First-principles data

Cr₂UO₆ (No. 70) by r²SCAN+rVV10 → density 7.32 g/cm³, energy above competing phases 44 meV/atom, cohesive energy 6.21 eV/atom [observed: Cr2UO6 (phase not stated): density = 7.31 g/cm³ (calculated from X-ray cell, powder X-ray diffraction)]
KNiAs (No. 194) by r²SCAN+rVV10 → density 4.13 g/cm³, energy above competing phases 167 meV/atom, cohesive energy 3.23 eV/atom, states at Fermi level 0.92 per eV per atom
POI₃ (No. 11) by optB86b-vdW → density 3.89 g/cm³, energy above competing phases 132 meV/atom
LiSnTeI (P4/nmm) by r²SCAN+rVV10 → density 5.25 g/cm³, energy above competing phases 30 meV/atom, cohesive energy 3.06 eV/atom
LaZnSn (No. 186) by r2SCAN → density 6.77 g/cm³, energy above competing phases 45 meV/atom, cohesive energy 3.61 eV/atom, states at Fermi level 0.66 per eV per atom
Cs₂TlBiF₆ (No. 225) by r²SCAN+rVV10 → density 5.76 g/cm³, cohesive energy 3.81 eV/atom
Be₃P₂ (No. 164) by r2SCAN → density 2.42 g/cm³, cohesive energy 3.79 eV/atom, states at Fermi level 0.081 per eV per atom [observed: Be3P2 (cubic, anti-Mn2O3 type, Ia-3): density = 2.25 g/cm³ (298 K)]
VSiF₆ (No. 163) by r²SCAN+U → density 3.65 g/cm³, energy above competing phases 20 meV/atom
Na2CaCuF7 (Cmmm) by r2SCAN → density 3.34 g/cm³, cohesive energy 4.19 eV/atom
NiAs-type TiSe by PBE → density 6.11 g/cm³, energy above competing phases 49 meV/atom, cohesive energy 5.05 eV/atom, states at Fermi level 0.70 per eV per atom
Ca₂CuO₂Cl₂ (No. 139) by r²SCAN+rVV10 → density 3.72 g/cm³, energy above competing phases -3 meV/atom, cohesive energy 4.82 eV/atom
Ge₃As₂ (No. 12) by r2SCAN → density 4.58 g/cm³, energy above competing phases 17 meV/atom, cohesive energy 3.51 eV/atom